Calculated properties

1. CsKSiSe$_2$S (C2/m): r2SCAN+rVV10 average partial charge on cesium by Bader partitioning 0.80 e, average partial charge on potassium by Bader partitioning 0.83 e, average partial charge on silicon by Bader partitioning 2.44 e, average partial charge on selenium by Bader partitioning -1.32 e, average partial charge on sulfur by Bader partitioning -1.43 e
2. BaLaCuO$_2$(BO$_3$) (P4bm): DFT-r2SCAN Pugh's ductility index (B/G) 1.95, longitudinal elastic wave velocity (v$_l$) 5.68 km s⁻¹, shear sound velocity 3.14 km s⁻¹, v$_m$ 3.49 km s⁻¹, Θ$_D$ 443 K, amorphous limit of the lattice thermal conductivity 1.2 W/mK